Relaxed structures from a DFT study of atomic I adsorbed on Co/Si-terminated CoSi(100) precovered with 2.6 acac per nm²

They can include metastable forms and reference structures, such as a clean host or a free molecule. Learned potentials proposed many of the starting structures, and made any amorphous part.

A slab (C20Co64H28IO8Si64), relaxed in rev-vdW-DF2 with the first 64 atoms held:
185
Lattice="12.4992 0 0 0 12.4992 0 0 0 25" pbc="T T F"
Co 0 2.219 6
Co 6.25 2.219 6
Co 3.125 5.344 6
Co 9.374 5.344 6
Co 0 8.469 6
Co 6.25 8.469 6
Co 3.125 11.594 6
Co 9.374 11.594 6
Si 0.983 0 6.055
Si 7.232 0 6.055
Si 4.107 3.125 6.055
Si 10.357 3.125 6.055
Si 0.983 6.25 6.055
Si 7.232 6.25 6.055
Si 4.107 9.374 6.055
Si 10.357 9.374 6.055
Si 4.687 0.58 6.874
Si 10.937 0.58 6.874
Co 2.468 1.562 6.929
Co 8.718 1.562 6.929
Si 1.562 3.704 6.874
Si 7.812 3.704 6.874
Co 5.593 4.687 6.929
Co 11.842 4.687 6.929
Si 4.687 6.829 6.874
Si 10.937 6.829 6.874
Co 2.468 7.812 6.929
Co 8.718 7.812 6.929
Si 1.562 9.954 6.874
Si 7.812 9.954 6.874
Co 5.593 10.937 6.929
Co 11.842 10.937 6.929
Co 4.687 2.468 8.21
Co 10.937 2.468 8.21
Co 1.562 5.593 8.21
Co 7.812 5.593 8.21
Co 4.687 8.718 8.21
Co 10.937 8.718 8.21
Co 1.562 11.842 8.21
Co 7.812 11.842 8.21
Si 0.58 1.562 8.264
Si 6.829 1.562 8.264
Si 3.704 4.687 8.264
Si 9.954 4.687 8.264
Si 0.58 7.812 8.264
Si 6.829 7.812 8.264
Si 3.704 10.937 8.264
Si 9.954 10.937 8.264
Co 5.344 0 9.139
Co 11.594 0 9.139
Si 3.125 0.983 9.084
Si 9.374 0.983 9.084
Co 2.219 3.125 9.139
Co 8.469 3.125 9.139
Si 0 4.107 9.084
Si 6.25 4.107 9.084
Co 5.344 6.25 9.139
Co 11.594 6.25 9.139
Si 3.125 7.232 9.084
Si 9.374 7.232 9.084
Co 2.219 9.374 9.139
Co 8.469 9.374 9.139
Si 0 10.357 9.084
Si 6.25 10.357 9.084
Co 0.009 2.205 10.422
Co 6.271 2.218 10.417
Co 9.396 5.348 10.422
Co 3.149 5.357 10.413
Co 0.015 8.483 10.425
Co 6.272 8.48 10.428
Co 3.145 11.595 10.428
Co 9.386 11.592 10.431
Si 4.113 3.122 10.473
Si 10.364 3.113 10.474
Si 0.986 6.252 10.477
Si 7.245 6.256 10.476
Si 4.112 9.374 10.487
Si 10.351 9.379 10.503
Si 0.991 12.494 10.48
Si 7.232 12.477 10.497
Si 4.701 0.561 11.316
Si 10.95 0.552 11.336
Co 2.485 1.542 11.33
Co 8.723 1.542 11.323
Si 1.57 3.685 11.296
Si 7.835 3.676 11.317
Co 11.862 4.63 11.308
Co 5.605 4.678 11.311
Si 4.715 6.804 11.314
Si 10.953 6.818 11.273
Co 2.475 7.798 11.343
Si 1.592 9.941 11.326
Co 11.836 10.94 11.34
Co 8.718 7.795 11.381
Si 7.832 9.912 11.352
Co 5.593 10.919 11.355
Co 4.722 2.479 12.572
Co 10.975 2.469 12.587
Co 1.597 5.595 12.554
Co 7.852 5.579 12.566
Co 4.709 8.685 12.577
Co 10.942 8.716 12.61
Co 7.822 11.774 12.62
Co 1.59 11.863 12.589
Si 0.583 1.526 12.769
Si 6.84 1.501 12.803
Si 9.965 4.61 12.802
Si 3.713 4.678 12.774
Si 0.597 7.793 12.814
Si 6.837 7.783 12.809
Si 3.696 10.915 12.841
Si 9.952 10.867 12.883
Co 11.645 6.17 13.289
Si 9.431 0.9 13.425
Co 2.223 3.064 13.414
Si 6.335 4.002 13.436
Si 0.08 10.293 13.417
Si 3.194 0.938 13.545
Co 8.457 2.979 13.522
Co 5.391 6.092 13.503
Si 9.53 6.999 13.531
Si 3.206 7.131 13.529
Co 2.203 9.297 13.514
Co 5.342 12.444 13.464
Si 0.134 4.074 13.587
Si 6.205 10.266 13.592
Co 11.562 12.367 13.598
Co 8.486 9.253 13.697
H 0.017 1.887 14.998
O 2.632 3.257 15.325
O 12.308 4.29 15.344
O 9.562 6.899 15.27
O 6.142 10.001 15.305
O 5.415 6.495 15.397
C 3.084 6.914 15.52
C 9.377 8.253 15.518
O 1.955 9.002 15.549
C 7.526 9.953 15.502
O 5.206 12.474 15.463
C 3.047 0.924 15.551
H 7.29 7.81 15.576
C 8.018 8.627 15.59
O 11.402 12.36 15.62
H 2.767 5.858 15.651
H 11.477 8.562 15.665
H 7.629 12.082 15.722
H 2.033 0.566 15.817
C 11.996 2.067 15.937
C 3.147 2.347 16.008
C 4.474 7.013 16.042
C 4.127 0.055 16.084
I 7.864 3.094 16.051
C 2.103 7.874 16.079
H 9.168 11.264 16.09
C 11.857 3.405 16.231
C 10.561 8.9 16.168
H 10.546 9.994 16.159
C 8.079 11.183 16.163
C 11.425 0.863 16.413
H 0.453 6.76 16.766
H 4.996 2.574 17.013
H 4.916 8.843 16.971
H 3.26 10.861 16.973
H 10.493 4.781 17.102
C 3.919 2.722 17.232
C 1.203 7.453 17.198
H 10.596 8.549 17.218
H 7.796 11.16 17.234
C 4.809 7.785 17.278
C 3.908 11.701 17.295
C 11.241 4.043 17.431
H 3.76 3.781 17.471
H 0.679 8.312 17.635
H 9.776 1.09 17.744
H 5.776 7.454 17.678
H 4.858 11.295 17.662
C 10.8 0.674 17.766
H 12.027 4.585 17.986
H 1.745 6.887 17.97
H 4.026 7.718 18.046
H 10.733 12.103 17.995
H 3.666 2.089 18.095
H 10.766 3.32 18.1
H 3.367 12.233 18.091
H 11.361 1.192 18.555

A slab (C20Co64H28IO8Si64), relaxed in rev-vdW-DF2 with the first 64 atoms held:
185
Lattice="12.4992 0 0 0 12.4992 0 0 0 25" pbc="T T F"
Co 0 2.219 6
Co 6.25 2.219 6
Co 3.125 5.344 6
Co 9.374 5.344 6
Co 0 8.469 6
Co 6.25 8.469 6
Co 3.125 11.594 6
Co 9.374 11.594 6
Si 0.983 0 6.055
Si 7.232 0 6.055
Si 4.107 3.125 6.055
Si 10.357 3.125 6.055
Si 0.983 6.25 6.055
Si 7.232 6.25 6.055
Si 4.107 9.374 6.055
Si 10.357 9.374 6.055
Si 4.687 0.58 6.874
Si 10.937 0.58 6.874
Co 2.468 1.562 6.929
Co 8.718 1.562 6.929
Si 1.562 3.704 6.874
Si 7.812 3.704 6.874
Co 5.593 4.687 6.929
Co 11.842 4.687 6.929
Si 4.687 6.829 6.874
Si 10.937 6.829 6.874
Co 2.468 7.812 6.929
Co 8.718 7.812 6.929
Si 1.562 9.954 6.874
Si 7.812 9.954 6.874
Co 5.593 10.937 6.929
Co 11.842 10.937 6.929
Co 4.687 2.468 8.21
Co 10.937 2.468 8.21
Co 1.562 5.593 8.21
Co 7.812 5.593 8.21
Co 4.687 8.718 8.21
Co 10.937 8.718 8.21
Co 1.562 11.842 8.21
Co 7.812 11.842 8.21
Si 0.58 1.562 8.264
Si 6.829 1.562 8.264
Si 3.704 4.687 8.264
Si 9.954 4.687 8.264
Si 0.58 7.812 8.264
Si 6.829 7.812 8.264
Si 3.704 10.937 8.264
Si 9.954 10.937 8.264
Co 5.344 0 9.139
Co 11.594 0 9.139
Si 3.125 0.983 9.084
Si 9.374 0.983 9.084
Co 2.219 3.125 9.139
Co 8.469 3.125 9.139
Si 0 4.107 9.084
Si 6.25 4.107 9.084
Co 5.344 6.25 9.139
Co 11.594 6.25 9.139
Si 3.125 7.232 9.084
Si 9.374 7.232 9.084
Co 2.219 9.374 9.139
Co 8.469 9.374 9.139
Si 0 10.357 9.084
Si 6.25 10.357 9.084
Co 0.023 2.212 10.424
Co 6.262 2.204 10.409
Co 3.145 5.36 10.419
Co 9.4 5.364 10.416
Co 0.012 8.486 10.431
Co 6.269 8.47 10.421
Co 3.131 11.597 10.422
Co 9.395 11.598 10.423
Si 4.105 3.106 10.488
Si 10.368 3.122 10.464
Si 0.989 6.256 10.484
Si 7.243 6.257 10.474
Si 4.1 9.37 10.501
Si 10.358 9.38 10.523
Si 0.984 12.488 10.497
Si 7.232 12.482 10.487
Si 4.693 0.552 11.296
Si 10.959 0.56 11.329
Co 8.72 1.556 11.301
Si 1.592 3.679 11.316
Si 7.821 3.676 11.308
Co 5.598 4.636 11.275
Co 11.861 4.638 11.312
Si 4.711 6.799 11.293
Si 10.959 6.83 11.289
Si 1.572 9.933 11.338
Si 7.826 9.931 11.324
Co 5.599 10.891 11.323
Co 2.489 1.536 11.351
Co 2.482 7.794 11.383
Co 8.743 7.804 11.383
Co 11.835 10.935 11.369
Co 1.604 5.596 12.548
Co 7.857 5.576 12.534
Co 4.733 2.457 12.603
Co 10.979 2.494 12.564
Co 4.721 8.693 12.591
Co 1.569 11.819 12.6
Co 7.836 11.81 12.585
Co 10.97 8.734 12.656
Si 0.589 1.52 12.786
Si 6.848 1.51 12.812
Si 9.958 4.644 12.792
Si 3.728 4.676 12.819
Si 0.595 7.812 12.819
Si 6.846 7.815 12.77
Si 3.698 10.893 12.867
Si 9.976 10.89 12.871
Co 11.62 6.191 13.312
Si 9.433 0.93 13.395
Si 6.33 4.038 13.428
Co 5.425 6.151 13.371
Co 5.361 12.408 13.365
Co 2.25 3.037 13.462
Co 8.459 2.997 13.508
Si 0.132 4.07 13.53
Co 2.194 9.265 13.54
Si 3.209 0.864 13.564
Si 3.331 7.093 13.601
Si 9.524 7.064 13.575
Co 8.465 9.322 13.562
Si 0.07 10.302 13.634
Si 6.271 10.263 13.603
Co 11.545 12.441 13.57
H 0.051 2.018 15.047
O 12.211 4.417 15.222
O 8.898 6.615 15.213
H 6.088 6.84 15.213
H 5.7 0.24 15.263
O 2.969 0.77 15.308
O 2.987 7.202 15.281
C 1.947 8.143 15.27
O 6.373 10.032 15.332
O 2.335 3.526 15.356
H 0.547 6.52 15.471
C 7.77 10.082 15.453
O 0.106 10.35 15.488
O 11.246 0.077 15.581
C 8.059 7.554 15.636
C 8.531 8.892 15.585
C 2.32 9.522 15.59
H 7.918 12.24 15.571
H 12.308 8.111 15.832
H 9.597 9.02 15.813
C 11.952 2.235 15.93
C 0.722 7.513 15.905
I 7.8 3.103 16.007
H 3.329 9.681 15.986
C 1.281 10.379 16.042
C 3.982 1.17 16.091
C 6.741 7.1 16.111
C 8.293 11.339 16.077
H 9.39 11.361 16.068
C 5.103 0.211 16.229
C 11.756 3.574 16.152
C 11.304 1.061 16.384
C 3.053 3.456 16.39
H 4.772 11.673 16.36
H 6.854 6.147 16.649
C 3.982 2.402 16.682
H 6.199 7.859 16.684
H 3.233 5.538 16.848
H 1.389 12.357 16.8
H 10.265 4.898 16.896
H 5.826 0.499 17.003
H 0.964 7.356 16.974
H 7.94 11.372 17.126
C 1.441 11.324 17.182
C 11.081 4.268 17.284
H 4.753 2.61 17.424
C 2.94 4.605 17.358
H 1.883 4.726 17.645
C 10.66 0.896 17.732
H 9.645 1.329 17.704
H 2.394 11.181 17.705
H 11.812 4.936 17.77
H 0.601 11.187 17.881
H 10.678 3.574 18.028
H 10.57 12.327 17.969
H 3.547 4.454 18.259
H 11.232 1.407 18.517

A slab (C20Co64H28IO8Si64), relaxed in rev-vdW-DF2 with the first 64 atoms held:
185
Lattice="12.4992 0 0 0 12.4992 0 0 0 25" pbc="T T F"
Co 0 2.219 6
Co 6.25 2.219 6
Co 3.125 5.344 6
Co 9.374 5.344 6
Co 0 8.469 6
Co 6.25 8.469 6
Co 3.125 11.594 6
Co 9.374 11.594 6
Si 0.983 0 6.055
Si 7.232 0 6.055
Si 4.107 3.125 6.055
Si 10.357 3.125 6.055
Si 0.983 6.25 6.055
Si 7.232 6.25 6.055
Si 4.107 9.374 6.055
Si 10.357 9.374 6.055
Si 4.687 0.58 6.874
Si 10.937 0.58 6.874
Co 2.468 1.562 6.929
Co 8.718 1.562 6.929
Si 1.562 3.704 6.874
Si 7.812 3.704 6.874
Co 5.593 4.687 6.929
Co 11.842 4.687 6.929
Si 4.687 6.829 6.874
Si 10.937 6.829 6.874
Co 2.468 7.812 6.929
Co 8.718 7.812 6.929
Si 1.562 9.954 6.874
Si 7.812 9.954 6.874
Co 5.593 10.937 6.929
Co 11.842 10.937 6.929
Co 4.687 2.468 8.21
Co 10.937 2.468 8.21
Co 1.562 5.593 8.21
Co 7.812 5.593 8.21
Co 4.687 8.718 8.21
Co 10.937 8.718 8.21
Co 1.562 11.842 8.21
Co 7.812 11.842 8.21
Si 0.58 1.562 8.264
Si 6.829 1.562 8.264
Si 3.704 4.687 8.264
Si 9.954 4.687 8.264
Si 0.58 7.812 8.264
Si 6.829 7.812 8.264
Si 3.704 10.937 8.264
Si 9.954 10.937 8.264
Co 5.344 0 9.139
Co 11.594 0 9.139
Si 3.125 0.983 9.084
Si 9.374 0.983 9.084
Co 2.219 3.125 9.139
Co 8.469 3.125 9.139
Si 0 4.107 9.084
Si 6.25 4.107 9.084
Co 5.344 6.25 9.139
Co 11.594 6.25 9.139
Si 3.125 7.232 9.084
Si 9.374 7.232 9.084
Co 2.219 9.374 9.139
Co 8.469 9.374 9.139
Si 0 10.357 9.084
Si 6.25 10.357 9.084
Co 0.012 2.225 10.421
Co 6.26 2.219 10.418
Co 3.136 5.331 10.411
Co 9.398 5.34 10.417
Co 0.022 8.487 10.424
Co 6.279 8.484 10.414
Co 3.14 11.594 10.418
Co 9.39 11.609 10.428
Si 7.233 0.008 10.521
Si 4.104 3.101 10.496
Si 10.361 3.12 10.493
Si 0.982 6.235 10.492
Si 7.239 6.249 10.453
Si 4.12 9.377 10.471
Si 10.364 9.379 10.492
Si 0.976 12.497 10.508
Si 4.705 0.549 11.33
Si 10.942 0.568 11.334
Co 2.477 1.518 11.325
Si 1.569 3.68 11.3
Si 7.818 3.68 11.311
Co 5.586 4.669 11.308
Co 11.872 4.671 11.343
Si 4.7 6.794 11.309
Si 10.963 6.812 11.316
Co 2.472 7.766 11.286
Co 8.735 7.756 11.304
Si 1.585 9.933 11.295
Si 7.84 9.948 11.283
Co 8.707 1.563 11.358
Co 5.622 10.915 11.38
Co 11.857 10.925 11.392
Co 7.836 5.612 12.533
Co 4.737 8.689 12.525
Co 4.719 2.424 12.609
Co 10.957 2.463 12.585
Co 1.611 5.584 12.614
Co 10.964 8.711 12.563
Co 1.6 11.825 12.611
Co 7.854 11.859 12.643
Si 3.73 4.637 12.823
Si 9.981 4.692 12.758
Si 0.596 7.801 12.832
Si 6.835 7.782 12.806
Si 3.718 10.914 12.763
Si 9.971 10.946 12.811
Si 0.582 1.528 12.877
Si 6.855 1.5 12.932
Co 8.528 9.295 13.303
Co 2.235 3.047 13.372
Si 6.309 4.031 13.409
Si 3.212 7.156 13.438
Co 2.292 9.27 13.379
Co 8.453 3.114 13.493
Co 5.351 6.119 13.506
Co 11.606 6.182 13.471
Co 5.29 12.364 13.547
Co 11.542 12.429 13.541
Si 3.178 0.902 13.586
Si 9.431 0.973 13.618
Si 0.083 4.006 13.574
Si 9.441 7.116 13.565
Si 0.189 10.224 13.593
Si 6.453 10.212 13.568
O 8.874 4.105 15.177
O 8.955 7.183 15.234
H 3.472 9.569 15.246
O 5.989 10.209 15.225
C 4.954 11.153 15.201
C 11.28 11.315 15.241
O 12.317 3.986 15.318
O 12.322 10.369 15.268
H 2.521 3.466 15.379
O 11.64 6.755 15.354
H 9.868 9.701 15.404
O 3.148 0.953 15.462
O 9.454 1.086 15.489
C 5.326 0.016 15.606
C 11.652 0.19 15.597
C 3.698 10.518 15.777
H 2.813 11.162 15.77
H 9.137 11.291 15.79
C 10.048 10.687 15.862
H 0.159 0.335 16.003
C 10.634 1.074 16.042
I 4.646 6.408 15.988
H 6.309 0.123 16.076
C 4.288 0.858 16.079
C 0.79 4.423 16.128
C 8.21 4.335 16.228
H 6.316 3.413 16.263
C 1.916 3.49 16.334
C 12.333 6.7 16.405
C 8.467 6.863 16.406
H 7.671 2.273 16.489
H 1.581 2.462 16.514
C 0.761 5.656 16.715
H 7.367 8.668 16.684
H 10.726 3.054 16.809
C 7.294 3.269 16.757
H 3.935 10.222 16.816
C 8.2 5.595 16.894
H 12.35 8.793 16.852
H 10.281 10.513 16.93
H 4.435 2.712 17.145
H 2.6 3.837 17.118
C 10.827 2.02 17.177
C 8.102 8.058 17.237
C 4.423 1.63 17.35
C 12.184 7.839 17.378
H 8.988 8.689 17.402
H 1.513 5.867 17.475
H 11.806 1.895 17.654
H 7.131 3.362 17.84
H 11.149 7.848 17.757
H 5.333 1.355 17.893
H 10.031 1.852 17.921
H 7.716 5.591 17.871
H 3.542 1.436 17.982
H 0.37 7.747 18.23
H 7.674 7.77 18.204

A slab (C20Co64H28O8Si64), relaxed in rev-vdW-DF2 with the first 64 atoms held:
184
Lattice="12.4992 0 0 0 12.4992 0 0 0 25" pbc="T T F"
Co 0 2.219 6
Co 6.25 2.219 6
Co 3.125 5.344 6
Co 9.374 5.344 6
Co 0 8.469 6
Co 6.25 8.469 6
Co 3.125 11.594 6
Co 9.374 11.594 6
Si 0.983 0 6.055
Si 7.232 0 6.055
Si 4.107 3.125 6.055
Si 10.357 3.125 6.055
Si 0.983 6.25 6.055
Si 7.232 6.25 6.055
Si 4.107 9.374 6.055
Si 10.357 9.374 6.055
Si 4.687 0.58 6.874
Si 10.937 0.58 6.874
Co 2.468 1.562 6.929
Co 8.718 1.562 6.929
Si 1.562 3.704 6.874
Si 7.812 3.704 6.874
Co 5.593 4.687 6.929
Co 11.842 4.687 6.929
Si 4.687 6.829 6.874
Si 10.937 6.829 6.874
Co 2.468 7.812 6.929
Co 8.718 7.812 6.929
Si 1.562 9.954 6.874
Si 7.812 9.954 6.874
Co 5.593 10.937 6.929
Co 11.842 10.937 6.929
Co 4.687 2.468 8.21
Co 10.937 2.468 8.21
Co 1.562 5.593 8.21
Co 7.812 5.593 8.21
Co 4.687 8.718 8.21
Co 10.937 8.718 8.21
Co 1.562 11.842 8.21
Co 7.812 11.842 8.21
Si 0.58 1.562 8.264
Si 6.829 1.562 8.264
Si 3.704 4.687 8.264
Si 9.954 4.687 8.264
Si 0.58 7.812 8.264
Si 6.829 7.812 8.264
Si 3.704 10.937 8.264
Si 9.954 10.937 8.264
Co 5.344 0 9.139
Co 11.594 0 9.139
Si 3.125 0.983 9.084
Si 9.374 0.983 9.084
Co 2.219 3.125 9.139
Co 8.469 3.125 9.139
Si 0 4.107 9.084
Si 6.25 4.107 9.084
Co 5.344 6.25 9.139
Co 11.594 6.25 9.139
Si 3.125 7.232 9.084
Si 9.374 7.232 9.084
Co 2.219 9.374 9.139
Co 8.469 9.374 9.139
Si 0 10.357 9.084
Si 6.25 10.357 9.084
Co 0.02 2.213 10.425
Co 6.259 2.205 10.412
Co 3.147 5.359 10.42
Co 9.398 5.367 10.415
Co 0.015 8.488 10.432
Co 6.267 8.47 10.421
Co 3.13 11.597 10.422
Co 9.395 11.589 10.422
Si 4.104 3.108 10.489
Si 10.367 3.119 10.47
Si 0.992 6.258 10.484
Si 7.24 6.258 10.482
Si 4.099 9.371 10.5
Si 10.36 9.382 10.522
Si 0.982 12.49 10.499
Si 7.229 12.48 10.488
Si 4.69 0.554 11.295
Si 10.952 0.564 11.332
Co 2.478 1.534 11.349
Co 8.723 1.536 11.273
Si 1.596 3.679 11.315
Si 7.813 3.682 11.284
Co 5.607 4.631 11.288
Co 11.866 4.644 11.308
Si 4.71 6.799 11.294
Si 10.964 6.837 11.287
Si 1.573 9.939 11.339
Si 7.824 9.933 11.32
Co 5.596 10.892 11.321
Co 2.482 7.798 11.385
Co 8.745 7.805 11.387
Co 11.837 10.94 11.369
Co 7.867 5.583 12.549
Co 4.722 2.451 12.595
Co 10.978 2.5 12.575
Co 1.609 5.599 12.55
Co 4.718 8.698 12.591
Co 1.572 11.826 12.608
Co 7.84 11.813 12.584
Co 10.972 8.742 12.657
Si 0.587 1.522 12.801
Si 6.859 1.532 12.844
Si 3.732 4.67 12.821
Si 9.978 4.672 12.77
Si 0.599 7.818 12.82
Si 6.839 7.821 12.76
Si 3.701 10.898 12.872
Si 9.973 10.898 12.869
Co 11.627 6.198 13.315
Si 9.411 0.963 13.389
Co 8.467 3.069 13.392
Si 6.352 4.026 13.44
Co 5.423 6.153 13.364
Co 5.37 12.415 13.358
Co 2.247 3.039 13.466
Si 0.139 4.07 13.515
Co 2.191 9.275 13.543
Si 3.214 0.867 13.566
Si 3.333 7.097 13.605
Si 9.533 7.079 13.571
Co 8.458 9.328 13.562
Si 0.066 10.308 13.631
Si 6.263 10.268 13.6
Co 11.538 12.448 13.567
H 5.761 0.295 15.234
H 0.168 2.033 15.197
O 12.151 4.44 15.194
O 8.857 6.595 15.197
H 6.043 6.851 15.195
O 3.037 0.793 15.329
O 2.986 7.215 15.286
C 1.943 8.155 15.271
O 6.361 10.035 15.33
O 2.294 3.508 15.367
C 7.761 10.07 15.442
H 0.55 6.528 15.479
O 0.095 10.361 15.483
O 11.208 0.092 15.574
C 8.027 7.54 15.624
C 8.511 8.872 15.577
C 2.312 9.534 15.599
H 7.951 12.219 15.569
H 12.304 8.118 15.827
H 9.576 8.989 15.809
C 11.898 2.262 15.936
C 0.72 7.523 15.909
C 11.566 3.587 16.04
H 3.32 9.699 15.994
C 1.273 10.398 16.034
C 4.051 1.237 16.08
C 6.702 7.098 16.094
C 8.297 11.312 16.083
H 9.394 11.31 16.087
C 5.2 0.311 16.221
C 11.191 1.098 16.343
H 9.646 4.467 16.274
C 3.032 3.481 16.388
H 4.901 11.773 16.417
H 6.798 6.15 16.642
C 4.026 2.48 16.653
H 6.167 7.863 16.667
H 1.387 12.396 16.739
C 10.528 4.226 16.897
H 3.148 5.559 16.873
H 5.938 0.65 16.961
H 0.958 7.376 16.98
H 7.93 11.344 17.127
C 1.436 11.373 17.148
H 10.91 5.189 17.27
H 4.793 2.717 17.392
C 2.86 4.614 17.365
H 9.368 1.308 17.457
C 10.409 0.982 17.625
H 1.791 4.707 17.615
H 10.219 3.601 17.74
H 2.389 11.244 17.675
H 0.595 11.257 17.85
H 10.379 12.43 17.939
H 3.442 4.47 18.284
H 10.841 1.598 18.424
